First-principles data

When WCrAl [P3m1] is calculated with DFT (r2SCAN), the tungsten 5d occupation number per atom is 5.1, the W 5d-band center vs. EF (occupied states) is -2.85 eV, the chromium 3d occupation number per atom is 5.1, the Cr 3d-band center vs. EF (occupied states) is -2.38 eV, the aluminum 3p occupation number per atom is 2.3 and the Al 3p-band center vs. EF (occupied states) is -4.05 eV.
When Ni2In-type Rb2S [P63/mmc] is calculated with r2SCAN+rVV10, the shear modulus G is 10.1 GPa, the elastic modulus is 26.3 GPa, the Poisson ratio (ν) is 0.30, the theoretical density is 3.55 g/cm³, the B is 20.8 GPa and the universal anisotropy index A^U is 1.2. Experiment gives Rb2S (cubic, Fm-3m) a density of 2.91 g/cm³ (298 K).
When orthorhombic PdPtB [Fdd2, No. 43] is calculated with DFT (r2SCAN), the R at λ = 450 nm is 45 %, the R at λ = 550 nm is 49 %, the R at λ = 633 nm is 54 % and the R at λ = 650 nm is 54 %.
When monoclinic BaAuNpO6 [C2, No. 5] is calculated with r2SCAN shifted to the HSE06 gap, the refractive index in the long-wavelength limit is 2.11, the high-frequency dielectric constant is 4.47, the optical constant n at 589 nm is 2.23, the long-wavelength refractive-index anisotropy is 0.244, the birefringence Δn at 589 nm is 0.268 and the E_onset (direct absorption, α = 1/μm) is 2.67 eV.
When orthorhombic Y3Pt2Al9 [Immm, No. 71] is calculated with DFT (r2SCAN), the elastic tensor component C44 is 73.8 GPa, the elastic tensor component C55 is 91.6 GPa and the elastic tensor component C66 is 56.8 GPa.
We ran DFT (r2SCAN) on orthorhombic Y3MgAu3In2 [Amm2, No. 38] and found that its CIE 1976 lightness is 79, its CIE a* is 2, its CIE 1976 b* coordinate is 4 and its CIELAB chroma C* is 4.
When Co3Ru [I4/mmm] is calculated with DFT (r2SCAN) (remark: metallic, and in good metals electrons carry most of the heat), the ratio of bulk modulus to shear modulus is 2.58, the longitudinal acoustic velocity is 5.75 km/s, the speed of sound (transverse waves) is 2.91 km/s, the Debye-averaged speed of sound is 3.26 km/s, the Debye temp. is 425 K and the amorphous limit of the lattice thermal conductivity is 1.2 W/m·K.
We ran DFT (r2SCAN) on orthorhombic Ca3Zn3Al8 [Immm, No. 71] and found that its intraband plasma frequency is 4.29 eV, its RMS Fermi velocity is 6.23 ×10⁵ m/s, its product of resistivity and mean free path is 17.6 ×10⁻¹⁶ Ω m², its ωp,min is 3.60 eV, its maximum plasma frequency is 4.75 eV and its resistivity–mean free path product along the best axis is 14.7 ×10⁻¹⁶ Ω m².
When monoclinic MgPt2Si2 [C2/m, No. 12] is calculated with DFT (r2SCAN), the unscreened Drude plasma energy is 4.58 eV, the minimum unscreened plasma energy over polarizations is 3.95 eV, the lowest plasmon excitation energy is 17.67 eV, the opaque-surface solar absorptance α_sol is 49 %, the luminous transmittance of a 10 nm thick film is 29 % and the bandwidth of hyperbolic dispersion is 0.00 eV.
When monoclinic ZrTi2Se6 [C2/m, No. 12] is calculated with r2SCAN+rVV10, the density of states at the Fermi energy is 0.074 per eV per atom.
When costibite cobalt sulfoantimonide [Pmn2_1, No. 31] is calculated with DFT (r2SCAN), the elastic tensor component C44 is 106 GPa, the elastic tensor component C55 is 67.3 GPa and the elastic tensor component C66 is 95.0 GPa.
When tetragonal Cs2TeBr4Cl2 [I4/mmm, No. 139] is calculated with r2SCAN+rVV10, the compression modulus is 15 GPa.